Computed values

Crystal; Symmetry; System; Theory; Remark; Result
As1 B1 In1 Sb1; Pmm2; -; DFT (LDA); -; volume 22.1 Å³ per atom
FeBr3; R-3; +1.2% biaxial strain in the (0001) plane; rVV10; -; strain normal to the (0001) plane -0.602 %
Ge1 Ni1 Pt1 Si1; Pm; -; DFT (r2SCAN); -; density of states at the Fermi level 0.294 states/eV per atom
tin monoselenide (SnSe); -; free-standing 2D crystal, +1% biaxial strain in its plane; PW91; -; electron affinity 3.48 eV
K1 Mg1 Sb1; P4/nmm; -; PET-OMat-S (machine-learned potential); without LO-TO splitting; highest zone-center phonon frequency 257 cm⁻¹
As1 B2 Sb1; R3m; -; DFT-PBE; -; volume 16.2 Å³ per atom
N3 Sc2 Y1; P-3m1; -; DFT-PBE; -; "shear modulus (Hill average) 136.7 GPa; Young's modulus (Hill average) 327.9 GPa; elastic constant C11 363.2 GPa; elastic constant C12 93.26 GPa; elastic constant C13 84.73 GPa; elastic constant C33 382.0 GPa"
Hg2ZnS2Se; P3m1; -; PET-OMat-S (machine-learned potential); -; lowest optical phonon at the zone centre (negative if imaginary) 24.66 cm⁻¹